Calculated properties

DFT (r2SCAN) gives one additional F atom incorporated in an amorphous WSi₂ matrix (gas-phase F₂ in equilibrium with the half-filled most stable site, ideal-gas approximation, mean over simulation cells) (remark: not checked against measurements; a cell of the glass isn't fully settled; a most stable site has a host atom moved to another place, and a lower one may have been missed; a learned potential made the glass) a log₁₀(p/bar) of the gas at 25 °C of -86.8, a log₁₀(p/bar) of the gas at 100 °C of -67.6 and a log₁₀(p/bar) of the gas at 400 °C of -33.8.